Task: estimate the r2SCAN+rVV10 result for the (100) surface plane of CuInGeS4 (I-4, no. 82).
Answer: semi-local DFT ionization potential (IP) 6.63 eV and electron affinity (semilocal DFT) 4.96 eV

Task: estimate the DFT (PBEsol) result for Ba2PdGe3 (Fmmm, no. 69).
Answer: shear modulus 30 GPa and Young modulus 76 GPa